Q: What does DFT-r2SCAN give for AgNi3Sr2Sb4 (P-4m2)?
A: The closest Ni–Sb contact distance is 2.54 angstrom, the closest Ag–Sb contact distance is 2.73 angstrom and the closest Sr–Sb contact distance is 3.41 angstrom.

Task: estimate the DFT-r2SCAN result for ZnCoLa2C (P4/mmm).
Answer: closest Co–C contact distance 1.82 angstrom, closest La–C contact distance 2.70 angstrom and closest La–Zn contact distance 3.25 angstrom

Task: estimate the DFT-r2SCAN result for AuSn3P2 (I4/mmm).
Answer: closest Sn–P contact distance 2.70 angstrom and closest Au–Sn contact distance 2.80 angstrom

Q: What does r2SCAN+rVV10 give for LaSrRbBr6 (P-31c)?
A: The closest La–Br contact distance is 2.95 angstrom, the closest Sr–Br contact distance is 3.04 angstrom and the closest Rb–Br contact distance is 3.39 angstrom.

Task: estimate the DFT-r2SCAN result for Ca2Pd2GaAl (Ibam).
Answer: closest Pd–Al contact distance 2.52 angstrom, closest Pd–Ga contact distance 2.57 angstrom and closest Ca–Pd contact distance 3.19 angstrom

Task: estimate the DFT-r2SCAN result for LaCrB4 (Pbam).
Answer: nearest-neighbour B–B distance 1.72 angstrom, closest Cr–B contact distance 2.35 angstrom and closest La–B contact distance 2.76 angstrom

Task: estimate the r2SCAN+U result for Mn2LiF6 (C2).
Answer: closest Mn–F contact distance 1.87 angstrom and closest Li–F contact distance 1.94 angstrom

Task: estimate the DFT-r2SCAN result for Sc5CoPt2In2 (P4/mbm).
Answer: closest Sc–Pt contact distance 2.67 angstrom, closest Sc–Co contact distance 2.74 angstrom and closest Pt–In contact distance 3.01 angstrom

Q: What does r2SCAN+U+rVV10 give for VLi4Br6F (Cm)?
A: The closest Li–F contact distance is 1.84 angstrom, the closest Li–Br contact distance is 2.50 angstrom and the closest V–Br contact distance is 2.52 angstrom.

Q: What does DFT-r2SCAN give for Ga3Pt4ZrSr2 (P-4m2)?
A: The closest Pt–Ga contact distance is 2.54 angstrom, the closest Zr–Pt contact distance is 2.69 angstrom and the closest Sr–Ga contact distance is 3.28 angstrom.

Task: estimate the r2SCAN+rVV10 result for SmPrNBr3 (C2/m).
Answer: closest Sm–N contact distance 2.29 angstrom, closest Pr–N contact distance 2.44 angstrom, closest Sm–Br contact distance 2.95 angstrom and closest Pr–Br contact distance 3.02 angstrom

Q: What does r2SCAN+rVV10 give for ordered Ba0.5Sr0.5S (P4/mmm)?
A: The closest Ba–S contact distance is 3.11 angstrom and the closest Sr–S contact distance is 3.11 angstrom.

Task: estimate the r2SCAN+U result for V11Sb9O40 (P-1).
Answer: closest V–O contact distance 1.74 angstrom and closest Sb–O contact distance 1.95 angstrom

Q: What does r2SCAN+rVV10 give for C9H11CuNO3 (P-1)?
A: The closest H–C contact distance is 1.08 angstrom, the closest C–O contact distance is 1.24 angstrom, the closest N–C contact distance is 1.34 angstrom and the closest Cu–O contact distance is 1.92 angstrom.

Task: estimate the DFT-r2SCAN result for Nb6VAu (Cmmm).
Answer: closest Nb–V contact distance 2.71 angstrom, nearest-neighbour Nb–Nb distance 2.79 angstrom and closest Nb–Au contact distance 2.86 angstrom

Task: estimate the DFT-r2SCAN result for VNi6Ge (P4/mmm).
Answer: nearest-neighbour Ni–Ni distance 2.47 angstrom, closest V–Ni contact distance 2.47 angstrom and closest Ni–Ge contact distance 2.49 angstrom

Task: estimate the DFT-r2SCAN result for CuPt3As8 (R-3).
Answer: nearest-neighbour As–As distance 2.41 angstrom, closest Cu–As contact distance 2.49 angstrom and closest Pt–As contact distance 2.50 angstrom

Task: estimate the DFT-r2SCAN result for Pt2AgO6 (P-31m).
Answer: closest Pt–O contact distance 1.97 angstrom and closest Ag–O contact distance 2.25 angstrom

Task: estimate the DFT-r2SCAN result for SnAuCu14 (Amm2).
Answer: nearest-neighbour Cu–Cu distance 2.48 angstrom, closest Cu–Au contact distance 2.59 angstrom and closest Cu–Sn contact distance 2.60 angstrom

Q: What does r2SCAN+rVV10 give for HgIn2Se3 (C2/m)?
A: The closest In–Se contact distance is 2.59 angstrom and the closest Hg–In contact distance is 2.68 angstrom.

Task: estimate the DFT-r2SCAN result for TaPdGa (I4mm).
Answer: closest Pd–Ga contact distance 2.62 angstrom and closest Ta–Ga contact distance 2.78 angstrom

Task: estimate the r2SCAN+rVV10 result for NaCuPuTeSe2 (P21/m).
Answer: closest Cu–Se contact distance 2.50 angstrom, closest Cu–Te contact distance 2.62 angstrom, closest Pu–Se contact distance 2.81 angstrom and closest Na–Se contact distance 2.99 angstrom

Q: What does r2SCAN+rVV10 give for InAg3Cl8 (C2/m)?
A: The closest Ag–Cl contact distance is 2.46 angstrom and the closest In–Cl contact distance is 2.51 angstrom.

Q: What does DFT-r2SCAN give for Pd2P (Pnma)?
A: The closest Pd–P contact distance is 2.39 angstrom.